Task: estimate the HSE result for Al on Zr's site next to a vacancy of O in monoclinic ZrO2 in P21/c (charge +2, spin 1/2, on the O site with 3 Zr at a mean 2.09 Å, about C1 symmetry, nucleus: Zr with 7 O at 2.04 to 2.28 Å, 4.73 Å from the atom with the most spin) (remark: the isotropic part is numerically unsure by about 3 MHz; the isotropic part lacks core polarization).
Answer: ⁹¹Zr Fermi contact term A_iso -3.37 MHz

Q: What does r2SCAN on HSE06 geometries give for Y on Hf's site next to interstitial H in HfZrO4 in Pc (polar orthorhombic phase, Hf and Zr in alternate (001) planes, charge -1, spin 1/2, about C1 symmetry, nucleus: Zr with 7 O at 2.03 to 2.30 Å, 3.55 Å from the atom with the most spin) (remark: hardly checked against measurements for such a metal; this charge is never the stable one; much of the isotropic part may be the PAW potential's error; the isotropic part is numerically unsure by about 3 MHz; the orbital term is left out, and may be large; the isotropic part lacks core polarization; in a test radical the isotropic part was over 25% off the all-electron value)?
A: The ⁹¹Zr Fermi contact term A_iso is -9.69 MHz.